First-principles data

* wurtzite AlN in P63mc, W on Al's site, net spin 0 μB at charge +3 and 1 μB at charge +2: r2SCAN meta-GGA (remark: such barriers missed their lab check, and real ones can be far lower) classical h⁺ capture barrier (CCD curve crossing, q_initial = +2) 0.06 eV, Marcus hole-capture barrier, q = +2 0.06 eV
* alpha-Ga2O3 in R-3c, interstitial Ag: r2SCAN with HSE06 band edges (remark: a lower state may be missing; less sure for a partly filled d or f shell; a charge may not be stable; an unsure finite-size correction; the carriers may be the host's own; the host's gap may be too narrow; the guest may have taken a host atom's site) charge-state transition level (5+/4+) referenced to the VBM 0.27 eV, charge-state transition level (5+/4+) under the CBM 4.37 eV
* gas-phase reaction Cu(Me-amd) + OH → Cu(CH₃NC(CH₂)NCH₃) + H₂O, Me-amd: N,N'-dimethylacetamidinate: PW6B95-D3(BJ)//ωB97X-D3(BJ) (remark: the same calculation in ωB97M-V missed its lab check on activation energies) activation enthalpy ΔH‡ at 298 K for the doublet pathway from isolated reactants -72.1 kJ mol⁻¹
* SiO₂(101) surface (α-cristobalite) bearing 4.9 OH/nm² as single silanols, reaction O-Hf(NEtMe)3* + AcOH → O-Hf(NEtMe)2(OAc)* + HNEtMe (co-reactant's ligand exchange; following O-H* + Hf(NEtMe)4 → O-Hf(NEtMe)3* + HNEtMe; the grafted Hf is bonded to one O and one OH of the surface), surface supercell of 1.63 nm²: r2SCAN+rVV10 ZPE(adsorbed state before reaction) − ZPE(separated reactants) 0.04 eV
* orthorhombic Pmc2₁ MgZnO₂ with Ga at 1.3×10²¹ cm⁻³ on 6.25% of Mg sites, ordered alloy, periodically repeated neutral dopants, lattice constants fixed at the undoped r2SCAN values, no SOC: LAK on r2SCAN geometries (remark: not checked against measurements) EF relative to the CB edge (undoped host, equal number of excess electrons, jellium countercharge) 1.086 eV
* ZnO (P63mc) with Mn on 6.25% of the Zn sites (2.6×10²¹ cm⁻³), periodic array of neutral dopants, at the undoped r2SCAN lattice, no spin-orbit coupling: r2SCAN meta-GGA (remark: not checked against measurements) host-core-aligned shift of the conduction band minimum (CBM) with doping 0.068 eV, spectral weight PKm(k) of the conduction band edge state 98 %, percentage contribution of manganese to the conduction band minimum (CBM) 2.4 %, conduction-band-edge spin splitting ΔEc (minority − majority) 0.083 eV
* dissociation of adsorbed SiCl₂CH₃ into adsorbed SiClCH₃ and Cl on the Co/Si-terminated CoSi₂(110) surface: r2SCAN+rVV10//rev-vdW-DF2 (remark: the same calculation in rev-vdW-DF2 missed its lab check) barrier height from the adsorbed reactant to the transition state 0.18 eV
* gaseous Hf(OMe)3(SMe), name: (methanethiolato)trimethoxohafnium: binary-encounter-Bethe (BEB) theory on G0W0 levels//ωB97X-D3(BJ) (remark: not checked against measurements) maximum total electron-impact ionization cross section 26.6 Å², electron kinetic energy at the ionisation cross-section peak (E_peak) 75 eV
* gaseous LaCl2(NEt2), name: dichloro(diethylamido)lanthanum: ωB97M-V//ωB97X-D3(BJ) (remark: not checked against measurements) ionization energy without geometry relaxation 8.20 eV, IE_ad 7.37 eV, vertical EA 0.74 eV, adiabatic electron affinity (AEA) 0.86 eV, VDE (anion) 0.98 eV
* Aurivillius-phase strontium bismuth tantalate in Cmc2₁, point defect Ir_{Ta}: r2SCAN meta-GGA QTAIM charge of the Ir atom with the defect in the -2 charge state 1.59 e
* an O vacancy in amorphous In-Ga-Zn oxide (In:Ga:Zn = 4:1:1), 174-atom sample no. 5: DD-PBE0 + transition-state theory with r2SCAN prefactors (remark: a learned potential made the glass; not checked against measurements; a lower path may be missing) log D0 (base 10, D0 in cm²/s) from the Arrhenius relation D = D0 exp(-Ea/kT), q = +2, 100 to 400 °C -0.7
* Ti2CN in I41/amd, Ir on Ti's site, an ordered alloy: r2SCAN meta-GGA Bader charge on Ir 0.78 e, local magnetic moment on Ir 0 μB, relaxation volume ΔV_rel 1.0 Å³, closest Ir-C contact 2.08 Å, closest Ir-N contact 2.15 Å